| formula | space group | method | result |
|---|---|---|---|
| cesium strontium neptunium selenide (Cs3Sr2NpSe6) | C2/m | r2SCAN+rVV10 | average Cs Bader charge 0.77 e; average Sr Bader charge 1.51 e; average Np Bader charge 1.92 e; average Se Bader charge -1.21 e |
| intermetallic K2HgSn | Cmcm | r2SCAN | c-axis electron effective mass 0.49 mₑ; me*[100] 0.51 mₑ; electron effective mass along [010] 1.4 mₑ |